Calculations on Cu on the Ga site in As1 Ga1 (N↑ − N↓ equivalent to 1 μB at q = -1 and 0 μB at q = -2) with HISS (remark: such values missed their lab check) yield an Eem for electron capture at q = -1 (vertical, if radiative) of 1.00 eV, a vertical photoionisation energy for electron release from charge state -2 of 1.24 eV, a vertical transition energy for radiative hole capture, initial charge state -2 of 0.48 eV and a vertical photoionization energy for hole emission from charge state -1 of 0.72 eV.
Calculations on an O atom (bonded to 1 In, 1 Ga and 1 Zn; to 2 In, 1 Ga and 1 Zn without the defect; 1.81 Å from the defect) at an O vacancy holding two H (charge +2; as one H on metal and a hydroxyl; the missing O was bonded to 3 In and 1 Zn; nearest metals In at 2.2 Å, In at 2.4 Å, Zn at 2.5 Å, In at 3.1 Å and In at 3.2 Å) in amorphous mixed oxide of indium, gallium and zinc in the atomic proportions 1:3:6 with LAK on r2SCAN geometries (remark: such values missed their lab check; a learned potential made the glass) yield a C_Q (e²qQ/h) of ¹⁷O of 3.32 MHz.
Calculations on the pre-reaction complex of the gas-phase protolysis GeH(OH)3 + H2O → Ge(OH)4 + H2 (2S+1 = 1) with PBE0-D3(BJ)//ωB97X-D3(BJ) (remark: not checked against measurements) yield a ΔH(298 K) relative to separated reactants of -33.6 kJ/mol.
Calculations on an O vacancy with added 2 H near the interface of SiO2 on relaxed Si0.5Ge0.5(001) (a-SiO2 side of interface 1, d = 0.0 Å) with DFT-HSE06 (remark: one site in one model; not checked against measurements) yield a ΔE(passivation) with H2 molecules as the source or sink of atoms, for εF at midgap in Si0.5Ge0.5 (negative values exothermic) of 0.05 eV.
Calculations on the band of the antisymmetric deformation of CH3 bonded to Zn (2 modes per cell) at the reacting site after the step Zn(CH3)2(g) + H* → ZnCH3* + CH4(g) (at a surface P atom; with one H on each dimer) on In0.5Ga0.5P(001)-(2×2) surface covered by H (cell covering 1.3 square nanometres) with rev-vdW-DF2 (remark: not checked against measurements; the product may have lower forms) yield an infrared intensity per cell for polarization perpendicular to the surface of 0.1 km/mol.
With r2SCAN ΔSCF on r2SCAN+rVV10 geometries, we obtain for an O atom (bonded to 2 O) of intact adsorbed O3 on clean (100) surface of germanium with p(2×2) ordering of buckled dimers (areal coverage of 0.78 per square nanometer) (remark: at best metastable, as a reacted form is lower; less sure, as electrons probably drifted into a level that the hole pulls down) an O 1s core-level binding energy (CLBE, from the surface's pre-adsorption vacuum level, aligned to one measured peak) of 537.90 eV.
Calculations on a C atom (bonded to H and 2 C, and to Cu of the surface; one of 2 alike) of intact adsorbed ScCp3 on bare Cu(111) (coverage 1.14 per nm²) with PBEsol ΔSCF on r2SCAN+rVV10 geometries (remark: its lab check passed, but had no case like this; partly dissociated, with a bond stretched by over 18%) yield a C 1s BE (vs. EF, one-point calibration to experiment) of 284.26 eV.
Calculations on an O atom (bonded to 1 In and 3 Zn; 3.56 Å from the defect) at interstitial H (charge -1; as a hydroxyl; nearest metals Zn at 2.5 Å, Zn at 2.6 Å, Zn at 2.7 Å, Zn at 2.7 Å and In at 2.9 Å) in amorphous ternary oxide containing indium and zinc in a mole ratio of 1 to 3 with DFT-r2SCAN (remark: such values missed their lab check; a learned potential made the glass; it may ionize in a larger cell; metals trap two of the electrons, and in HSE06 such forms are almost never as stable as charge +1; includes a lasting rearrangement of the glass) yield a C_Q (e²qQ/h) of ¹⁷O of 2.51 MHz and a quadrupolar asymmetry parameter ηQ of 0.43.
Calculations on the ligand transfer F* + HCl → Cl* + HF, which hands Cl to the added Zn atom (originally bonded to 5 F) on ZnF2(110) carrying one additional ZnF2 formula unit (simulation cell with a 1.65 nm² cross-section parallel to the surface) with RPBE//r2SCAN+rVV10 (remark: not checked against measurements; the product has a lower form) yield an energy change from the most tightly bound state found to the separated products of 0.52 eV.
Calculations on Cl on C's site next to Mg on Si's site in 4H-SiC (P63mc) (4H polytype, charge +1, Cs symmetry, atom: the defect's Mg, with 3 C and 1 Cl as neighbours) with DFT-r2SCAN (remark: the structure may be metastable in r2SCAN) yield an Einstein wavenumber ν̃_E in the stiffest direction with the remaining atoms held fixed of 468 1/cm, a middle principal Einstein frequency of the atom with the rest of the lattice held fixed of 459 1/cm and a single-atom vibrational frequency in the softest direction with all other atoms frozen of 336 1/cm.
With ωB97M-V/SMD//B3LYP-D4, we obtain for the aqueous cleavage of the Si-O bond of Si(OH)3-OPO(OH)2 (a cluster model of phosphosilicate glass) by F⁻ with NH4⁺ (reactants plus 3 explicit H2O, preformed etchant complex conc. 1 M, associative mechanism) (remark: this method missed its lab check) a free energy of activation ΔG_act (25 °C, max. rise from reactants or any prior minimum) of 32.1 kJ/mol and a per-bond log10 TST rate (rate in s⁻¹) for 1 M preassociated etchant at T = 25 °C of 7.2.
Calculations on a surface O atom (bonded to O and 2 In; 1.2 Å below the adsorbate-free surface's top heavy atom) beside reacted F2 (split into 2 × F (on In)) on bare (111) surface of cubic bixbyite In2O3 (areal coverage of 0.56 per square nanometer) with r2SCAN on r2SCAN+rVV10 geometries (remark: other products may be lower) yield a Bader atomic charge q(O) in the electronic ground state of -0.74 e.
With RPBE//rev-vdW-DF2, we obtain for SiH2I2 adsorbed on Ru/Si-terminated CsCl-type RuSi(110) precovered with 3.1 PF3 per nm² (0.97 nm² of surface per periodic cell) (remark: the same calculation in rev-vdW-DF2 missed its lab check on clean surfaces; it may split as it lands) an Ead (negative = bound) of 0.94 eV and a change in adsorbate binding energy from the clean surface (positive = weakened, negative = strengthened) of 1.73 eV.
Calculations on Ir on the Ti site in N1 Ti2 (P42/mnm, #136) with optB86b-vdW on r2SCAN geometries (remark: not checked against measurements) yield a solution energy of Ir relative to bulk Ir and bulk Ti of 2.26 eV.
Calculations on an O atom (bonded to 3 Ga; 2.77 Å from the defect) at interstitial H (charge -1; as H on metal; nearest metals Ga at 1.6 Å, Ga at 1.7 Å, Ga at 2.8 Å, Ga at 3.0 Å and Ga at 3.1 Å) in amorphous Ga-Zn oxide (Ga:Zn = 5:1) with LAK on r2SCAN geometries (remark: such values missed their lab check; a learned potential made the glass; usually not the lowest form at this charge) yield a C_Q (e²qQ/h) of ¹⁷O of 2.21 MHz.
With DFT-PBEsol, we obtain for the band of the rock of CH2 bonded to two C (mixed with the rock of CH3 bonded to C; one mode per cell) at the reacting site before the step O-H* + O-Ru(EtCp)* → (O)2Ru* + EtCpH (earlier: Ru(EtCp)(dmpd) binds at O-H and loses dmpd as Hdmpd; dmpd = 2,4-dimethylpentadienyl) on SiO2 (amorphous, surface OH: 4.1 nm⁻²) (cell covering 1.5 square nanometres) (remark: not checked against measurements; one small patch, and a learned potential made the glass; rough, from few k-points) an absolute IR intensity A per cell (E ∥ surface, both directions summed) of 43 km/mol.
With r2SCAN+rVV10, we obtain for dimethylamine, (CH3)2NH, on the bare Ni (100) face (adsorbed as the whole molecule, 1.04 per square nanometre) an E_def,surf of 0.12 eV, a deformation energy of the adsorbate of 0.03 eV, an interaction energy of the deformed adsorbate and surface of -1.70 eV and a nonlocal vdW term of the adsorption energy of -0.34 eV.
Calculations on the insertion reaction HfF4 + GeH2 → Hf(GeH2F)F3 in the gas phase with collision-limit rate theory on PW6B95-D3(BJ)//ωB97X-D3(BJ) (remark: the same calculation in ωB97M-V missed its lab check on rates; no saddle was found, and the real rate may be far lower; may be far slower at low pressure; the bond is only partly broken in the product) yield a base-10 logarithm of an upper limit to the limiting high-pressure rate constant k∞ in cm³ molecule⁻¹ s⁻¹ at 100 °C of -9.5, a base-10 logarithm of an upper limit to the limiting high-pressure rate constant k∞ in cm³ molecule⁻¹ s⁻¹ at 200 °C of -9.5, a base-10 logarithm of an upper limit to the limiting high-pressure rate constant k∞ in cm³ molecule⁻¹ s⁻¹ at 300 °C of -9.5 and a base-10 logarithm of an upper limit to the limiting high-pressure rate constant k∞ in cm³ molecule⁻¹ s⁻¹ at 400 °C of -9.5.
Calculations on the etch step (*Si)(*SiF)SiF2 + F2(g) → (*Si)SiF3 + *SiF2 (F2 breaking the Si-Si chain bond; once the site has reacted with 1 F2) on Si(110) surface with each topmost Si atom bonded to one F atom (computational cell spanning 1.25 nm² in the surface plane) with RPBE//r2SCAN+rVV10 (remark: r2SCAN+rVV10 missed its lab check on barriers; a lower path may exist; for an etchant aimed at that atom, though a free one may go elsewhere) yield an intrinsic activation barrier (referenced to the adsorbed reactants) of 0.10 eV, a transition-state energy relative to the separated reactants of 0.18 eV and an overall reaction barrier, taken as the greatest climb from any state to one after it of 0.18 eV.
With r2SCAN+rVV10, we obtain for the reaction Hf-O + HBr → Hf-Br + H-O of one molecule with one Hf-O bond in HfSiO4 in the amorphous state (at a typical 2.11 Å Hf–O bond (attacked Hf with CN = 6 to O, leaving O bound to 1 Si + 2 Hf, angles 92° and 135° to the bond), at the saddle point) (remark: a learned potential made the glass; the attacked bond doesn't fully break) a q_Bader(attacked Hf) of 2.68 e, a Bader charge on the leaving O atom of -1.50 e, a QTAIM charge of the molecule's Br atom of -0.20 e and a Bader charge q(H) of the transferred atom of 0.22 e.
With rev-vdW-DF2 on r2SCAN+rVV10 geometries, we obtain for one triplet O2 molecule in Al3O3N in the amorphous state (lowest-energy site in one cell, centered 1.72 Å from the nearest atom of the pristine glass, shortest contact O–Al 1.98 Å) (remark: not checked against measurements; a learned potential made the glass; bonds of the glass change; the search can miss sites where the gas takes an electron or reacts; the gas is partly an ion, which semilocal DFT favours; some of the gas's spin passes to the glass) an E(host + dissolved gas) − E(host) − E(free gas) of 1.72 eV.
Calculations on one Ne atom on free-standing 1H-MoSe2 monolayer doped with one O on an upper-face Se site with r2SCAN+rVV10 (remark: r2SCAN+rVV10 missed its lab check on the few such cases measured) yield a physisorption adsorption energy at the upper-surface minimum, negative if favorable of -0.085 eV.
Calculations on the reaction Ni(CH2CHCH2)(Cp)* → Ni(CH2CHCH2)* + (Cp)* on Si-terminated NiSi2(111) precovered with 5.2 CH3 per nm² (1.15 nm² of surface per periodic cell) with RPBE//rev-vdW-DF2 (remark: DFT didn't follow the whole path) yield an apparent activation energy relative to the gas-phase reactant of 1.88 eV.
With HSEsol, we obtain for the Ta–Y complex (Ta_Hf–Y_Hf) in monoclinic HfO2 (lowest formation energy configuration for each q) (remark: not checked against measurements) a (+1/0) thermodynamic transition level above the valence band edge of 0.26 eV, a shift per unit pressure of the (+1/0) defect level measured from the valence band edge, ET − EV of 7 meV/GPa and a pressure coefficient of the energy separation from the (+1/0) level up to the CBM of 5 meV/GPa.